Simulation summary

Formula & Case & Method & Remark & Result \\
\hline
a-InZnO (In:Zn = 1:1) & O atom (neighbours Zn at 1.98 Å (which has 4 O), Zn at 2.10 Å (4 O), In at 2.20 Å (6 O), In at 2.31 Å (5 O)), defect-free, quenched sample 5, 1 eV broadening, energy scale calibrated to ZnO's measured peak & r2SCAN with half a core hole & such values missed their lab check; a learned potential made the glass & onset of the O K-edge absorption (where the cross-section reaches 0.25 Mb) 531.45 eV; centroid of the O K-edge absorption (over 528 to 548 eV) 538.25 eV; peak energy of the O K-edge absorption (1st of 3 peaks) 533.6 eV; peak energy of the O K-edge absorption (2nd of 3 peaks) 538.2 eV; peak energy of the O K-edge absorption (3rd of 3 peaks) 546.5 eV \\
interstitial H near the HfO2/Si(001) interface & 0.2 Å into the Si from interface 1, the upper (001) face of Si against HfO2, bonded to 1 O at charge +1, bonded to 2 Hf at charge -1 & HISS & one site in one model; its rebonding leaves an atom further out short of a bond; its depth differs with its charge; the same calculation in HSE06 missed its lab check & effective correlation energy U (charge 0) -2.60 eV \\
single Au adatom on a free-standing pristine 1T-ZrS2 monolayer & at its deepest site & r2SCAN+rVV10 & the spin state depends on the k-mesh & Hirshfeld moment of Au 0.02 μB; net spin moment 1 μB \\
a-InGaO (In:Ga = 2:1) & In atom (bonded to 6 O at 2.12 to 2.36 Å), defect-free, quenched sample 4 & LAK on r2SCAN geometries & such values missed their lab check, which had only other elements; a learned potential made the glass & quadrupole coupling C_Q of ¹¹⁵In -163 MHz \\